First-principles data

1. NbOI2 monolayer (NbOI2 structure type), in a form with the cell's two metals shifted opposite ways, on the polar form's lattice: r2SCAN+rVV10 (remark: not checked against measurements) energy relative to the polar phase 3.42 meV per 8-atom cell
2. monolayer of NbOBr2 isostructural with NbOI2, in a form with no polar shift, on the polar form's lattice: DFT-LDA (remark: not checked against measurements; it has no polar well) energy relative to the polar phase 0.0 meV per 8-atom cell
3. monolayer of NbOCl2 isostructural with NbOI2, at +4% strain along the metal-oxygen chain axis with the other axis held, in a form with no polar shift, on the polar form's lattice: HSE06 on r2SCAN+rVV10 geometries (remark: not checked against measurements) energy relative to the polar phase 498.91 meV per 8-atom cell